First-principles data

* slab model of the orthorhombic Pca21 Hf0.5Zr0.5O2 (100) surface (free-standing, 6 cation layers), polar axis c, Hf and Zr in alternate planes, 1×2 cell, bare, doped with 1 Ta for Hf and 1 N for O per 51 Å² cell, dopants in the outermost cation layer at the face with the lower vacuum level before doping: one-shot HSE06 on r2SCAN+rVV10 orbitals and geometries (remark: not checked against measurements; the doped film is only metastable) E_sol (monoclinic TaON consumed, monoclinic HfO2 released) -0.162 eV per Ta